Calculated properties

KLiTa2O6 (R3) by r²SCAN50 (remark: doubtful: the cell and its end members may not have kept one structure) → enthalpy of mixing ΔH_mix from the R3c end members LiTaO3 and KTaO3 65.34 meV atom⁻¹